When Pd2CoCs2Se4 [Fmmm] is calculated with r2SCAN+rVV10, the average volume per atom is 27.9 Å^3/atom. We ran r²SCAN on Zn2CuNi9 [P4/mmm] and found that its absorptive part of the interband relative permittivity at 0.5 eV is 72, its absorptive part of the interband relative permittivity at 0.75 eV is 72, its absorptive part of the interband relative permittivity at 1 eV is 47, its absorptive part of the interband relative permittivity at 1.25 eV is 31, its absorptive part of the interband relative permittivity at 1.5 eV is 21 and its absorptive part of the interband relative permittivity at 2 eV is 17.